Computed values

| Crystal | Symmetry | System | Functional | Remark | Result |
|---|---|---|---|---|---|
| tetragonal (P42/nmc) ZrO2 with Gd on 6.25% of the cation sites, Si on 3.12% of the cation sites and compensating vacancies on 1.56% of the O sites | - | stress-free, one quasi-random Zr29Gd2SiO63 cell | LDA | not checked against measurements | shortest pseudocubic lattice parameter 5.054 Å; bpc (apc ≤ bpc ≤ cpc) 5.054 Å; pseudocubic long-axis length 5.094 Å |
| GaN | - | Pt_Ga, M_tot = 1 μ_B at q = +2, M_tot = 2 μ_B at q = +1 | HISS + one-dimensional multiphonon theory with HSE06 coupling | such values missed their lab check badly, and real capture can be far faster | hole capture cross section by direct multiphonon emission at 300 K for the defect in charge state +1 1.1e-16 cm² |
| AlBr2 on Mo(111) | - | - | rev-vdW-DF2 | this method missed its lab check; some starts fell apart, so it may be short-lived | formation energy referenced to solid Al and gas-phase HBr and H2 -5.19 eV |
| amorphous InGaZnO4 (a-InGaZnO4) | - | O atom (bonded to 1 In, 1 Ga and 1 Zn; 2.92 Å from the defect) at an O vacancy holding one H (charge -1; as H on metal; the missing O was bonded to 2 In and 1 Zn; nearest metals In at 1.9 Å, Zn at 2.2 Å, In at 2.2 Å, Ga at 3.3 Å and Ga at 3.6 Å) | r2SCAN | such values missed their lab check; a learned potential made the glass; it may ionize in a larger cell; metals trap two of the electrons, and in HSE06 such forms are almost never as stable as charge +1; includes a lasting rearrangement of the glass | C_Q(¹⁷O) 5.46 MHz; electric field gradient asymmetry parameter 0.21 |
| SiH3N(CH3)2(ads) → SiH2N(CH3)2(ads) + H(ads) on Si-terminated IrSi(011) (axes b < a < c) | - | - | RPBE//rev-vdW-DF2 | it probably has a faster way to split; the saddle is mainly another motion than the bond's breaking | transition-state level on the energy profile, with the gas-phase reactant as zero -0.22 eV |
| sulfur–vanadium neutral-atom pair in isolation | - | pair energy minus the sum of the isolated-atom energies, lowest state found | scalar-relativistic MP2 | not checked against measurements; less sure, as one determinant describes the pair poorly | V(r = 1.1 Å) 40.88 eV; V(r = 1.2 Å) 25.43 eV |
| rutile TiO2 | - | (100) film at -0.5% biaxial strain, space group Pnnm | HSE06 on r²SCAN+rVV10 geometries | not checked against measurements | computed E_gap 3.42 eV |
| [Fe(C4H4O5)(H2O)4]⁺ cation in water | - | octahedral, sextet, ligand bound by 1 alcohol O and 1 carboxyl O, protonated at carboxyl O; ligand, in any protonation state: L-malate | ωB97M-V/SMD//B3LYP-D4 with no outer waters | - | Wiberg bond order from Fe to the ligand's alcohol O 0.66; Wiberg bond index (WBI) for Fe–O(carboxyl) 0.32; smallest Fe–O(water) Wiberg bond index (WBI) 0.17; Fe–H₂O Wiberg bond order (highest value) 0.22 |
| Al(CH3CH(CH2)CH3)3 adsorbed on Al-terminated RuAl(100) precovered with 14.9 Al per nm² | - | cell cross-section 1.61 nm^2 | rev-vdW-DF2 | this method missed its lab check on clean surfaces; an adsorbed state may be short-lived; the layer is metastable; it binds differently on the clean surface | adsorption energy relative to that on the clean surface (positive = destabilized) 0.35 eV |
| the reactant complex of the gas-phase ligand exchange SiH3N(CH3)2 + Zn(C2H5)2 → SiH2(CH2CH3)(N(CH3)2) + ZnH(C2H5) | - | singlet | r²SCAN-D4//ωB97X-D3(BJ) | not checked against measurements | H(298 K) − ΣH(free reactants, 298 K) -31.7 kJ/mol |
| RhAl | Pm-3m | free-standing 0.21 nm thick (110) film, 1 atomic layer | RPBE on rescaled r²SCAN geometries | not checked against measurements | E − E_bulk per atom at 0 K 1.451 eV atom⁻¹; surface excess energy based on nominal area at 0 K 1.80 J m⁻² |
| dissociation of SiH3Br* into SiH2Br* and H* on Si-terminated hexagonal MoSi2(10-11) | - | - | r²SCAN+rVV10//rev-vdW-DF2 | not checked against measurements | surface reaction energy ΔE, each adsorbate in its own cell -0.96 eV |
| LiPdIn2 | Fm-3m, cubic | cell and coordinates from the r²SCAN meta-GGA | PBEsol + Boltzmann transport with a constant mean free path | the same calculation in r2SCAN missed its lab check | apparent charge-carrier density from the modulus of the mean Hall constant at 295 K 10.4 ×10²² cm⁻³; Hall-effect mobility at 295 K per nm of carrier mean free path 0.494 cm²/Vs |
| reaction TiCp2* → Ti(Cp)* + (Cp)* on Al-terminated Al3Ti(110) | - | - | harmonic transition-state theory on rev-vdW-DF2 | this method missed its lab check on barriers | lg(k_rev/s⁻¹) at 300 °C, site-normalised, unit coverages 6.8 |
| bare C54-TiSi2(001) slab | - | MoCl5 adsorbed on a full inhibitor layer of butylphosphonic acid (bound by BuPO3H2 → PC4H10O3* + H*; 3.8 per nm²), simulation cell cross-section 1.57 nm² | r²SCAN+rVV10 | not checked against measurements; includes a rearrangement of the surface; the adsorbed precursor is ionized, so this holds only at about one per cell; the slab has a lower form | ΔE_ads for the molecularly adsorbed state (negative = stable) -2.04 eV |
| orthorhombic Pca2₁ Hf0.5Zr0.5O2 | - | (001) layer under equibiaxial strain of -2%, one Hf16Zr16O64 special quasi-random cell, domain-wall-free switching through Pbcm with oxygen displaced across the cation layers | r²SCAN+rVV10 | - | anion switching displacement relative to the cations (mean) 0.677 Å; average dynamical charge per anion along the switching path -1.97 e |